crystal	symmetry	system	method	remark	ω_max(Γ) [cm^-1]
CsKSb₂SSe₃	P1	-1.5% equibiaxial strain in (001)	r2SCAN	without LO-TO splitting	322
InAl₂NAs₂	Cm	-	r2SCAN	without LO-TO splitting	642
Sc₂Co₃Ir	R3̄m	-	r2SCAN	without LO-TO splitting	306
CdAl₄As₄S	R3m	+1% (101̄0) biaxial strain, out-of-plane dimension fixed	r2SCAN	without LO-TO splitting	445